At the r2SCAN level, TaN (tantalum nitride) (P-6m2) shows a mean Bader charge of Ta of 1.62 e and a mean Bader charge of N of -1.62 e. At the r2SCAN level, TaB2 (tantalum diboride) (P6/mmm) shows a mean Bader charge of Ta of 1.48 e and a mean Bader charge of B of -0.74 e. At the r²SCAN+rVV10 level, (Mg, Ta) co-doped monoclinic HfO2 (P21/c) with 6.25% Mg and 12.5% Ta on the cation sites (zero stress, one Hf26Ta4Mg2O64 special quasirandom structure (SQS)) shows a mean Bader charge of Ta of 3.02 e, a mean Bader charge of Hf of 2.72 e, a mean Bader charge of Mg of 1.78 e and a mean Bader charge of O of -1.35 e. According to r²SCAN+rVV10, antipolar Pbca Hf0.5Zr0.5O2 co-doped with 6.25% Ta on the cation sublattice and 3.12% N on the anion sublattice (zero stress, one Hf15Zr15Ta2O62N2 special quasirandom structure (SQS)) has a mean Bader charge of Ta of 2.96 e, a mean Bader charge of Hf of 2.73 e, a mean Bader charge of Zr of 2.68 e, a mean Bader charge of N of -1.64 e and a mean Bader charge of O of -1.35 e. At the r²SCAN+rVV10 level, monoclinic (P21/c) Hf0.5Zr0.5O2 with Ta on 3.12% of the cation sites and N on 1.56% of the anion sites (stress-free, one quasi-random Zr16Hf15TaO63N cell) shows a mean Bader charge of Ta of 2.96 e, a mean Bader charge of Hf of 2.72 e, a mean Bader charge of Zr of 2.68 e, a mean Bader charge of O of -1.35 e and a mean Bader charge of N of -1.67 e. At the r2SCAN level, TaC (tantalum carbide) (Fm-3m) shows a mean Bader charge of Ta of 2.00 e and a mean Bader charge of C of -2.00 e. According to r²SCAN+rVV10, t-phase ZrO2 (space group P42/nmc) with 3.12 cation% Mg and 6.25 cation% Ta (zero stress, one Zr29Ta2MgO64 special quasirandom structure (SQS)) has a mean Bader charge of Ta of 3.01 e, a mean Bader charge of Zr of 2.70 e, a mean Bader charge of Mg of 1.77 e and a mean Bader charge of O of -1.34 e.